1. Ti3NbC2N2 (space group R3m), (11-20) surface, 4.6 Å film: HSE06 work function 3.56 eV
2. BaMgPt2In (space group I-4m2), Ge atom occupying an In lattice site, 1 out of 5: SevenNet-0 (machine-learned potential) substitution energy -0.26 eV
3. GeSiC3 (space group Imm2), Ga substituting for C (next to 3 C), 1 in 30: r²SCAN+SOC density of states within about 0.4 eV of the Fermi level 0.082 states/eV per atom
4. SrHOI (space group C2/m), neutral missing O atom, 32-atom supercell: HSE06 theoretical widest gap near the Fermi level 5.168 eV, theoretical gap between filled and empty levels 5.168 eV
5. Fe5Al8 (space group I-43m), Co atom occupying an Al lattice site (11-fold site), 1 out of 16: r2SCAN substitution energy -0.12 eV
6. La2YNi2B2N3 (space group I4/mmm): HISS density of states within about 0.2 eV of the Fermi level 0.345 states/eV per atom
7. Sc4As2SeS (space group P2/m): LDA density of states within about 0.4 eV of the Fermi level 0.413 states/eV per atom
8. IrPt3 (space group Pm-3m), neutral Ir antisite on the Pt site, 32-atom supercell: BEEF-vdW density of states within about 0.4 eV of the Fermi level 1.426 states/eV per atom
9. Pb2CdSnTe4 (space group P4mm), (1 1 0) slab, 6.3-Å-thick slab: r2SCAN theoretical band gap 0.44 eV
10. Al8P5Sb3 (space group Amm2), neutral missing P atom (site 1 of 4), 32-atom supercell: PBEsol theoretical gap between filled and empty levels 0.000 eV
11. CsLi2BiBr6 (space group R-3), Ge atom occupying a Bi lattice site, 1 out of 4: BEEF-vdW (remark: doubtful: it includes the strain energy of another functional's geometry) substitution energy 1.52 eV
12. Mg2Zn2Al (space group P4/mbm), (1 0 0) slab, 13.2-Å-thick slab: N12 work function 3.55 eV
13. La4Ir4ZnPd3 (space group P2/m): r2SCAN transverse speed of sound in a polycrystal 1.810 km/s, elastic Debye temperature 226.6 K
14. V2MoAu (space group P4/mmm), (110) surface, 4.4 Å film: r²SCAN+D3(BJ)+SOC surface energy 2.51 J/m²
15. Ba2SrCa (space group F-43m), (1 1 0) slab, 6.6-Å-thick slab: r2SCAN theoretical band gap 0.00 eV
16. Co8Al (space group I4/mmm), (0 0 1) slab, 7.0-Å-thick slab: r2SCAN magnetic moment 1.58 μB per atom
17. Sr3Al2MoO9 (space group P-3m1), neutral Mo antisite on the Al site, 45-site supercell, all Δμ = 0 relative to the elemental phases: r²SCAN+rVV10 (remark: doubtful: it includes the strain energy of another functional's geometry) formation energy 3.03 eV
18. 6H-ZnS (space group P6_3mc), Sb atom occupying a Zn lattice site (site 2 of 3), 1 out of 18: PBEsol net spin moment of the cell 1 μB, largest spin moment on one atom 0.313 μB
19. MgZr2As2 (space group P4/mbm), Ti atom occupying a Zr lattice site, 1 out of 12: PBEsol substitution energy 0.52 eV
20. V4Ru8GaSi3 (space group Pmmm): PBEsol+DMFT largest lasting moment of a d shell in the paramagnet 0.471 μB, largest instantaneous moment of a d shell 1.866 μB, mass enhancement of the quasiparticles 1.373
21. WRh3 (space group P6_3/mmc), (10-11) slab, 15.9-Å-thick slab: HSE06 theoretical band gap 0.00 eV
22. wurtsalt ZnZrN2 (space group P3m1), (11-20) slab, 9.8-Å-thick slab: SCAN+rVV10 (remark: doubtful: it includes the strain energy of another functional's geometry) surface energy 1.78 J/m²
23. Zr2PdH2 (space group I4/mmm), (1 0 0) slab, 9.5-Å-thick slab: HSE12s+SOC theoretical band gap 0.00 eV
24. Pt5AlSi (space group P4/mmm), Zn substituting for Al, 1 in 4: HSE06 (remark: doubtful) substitution energy 1.71 eV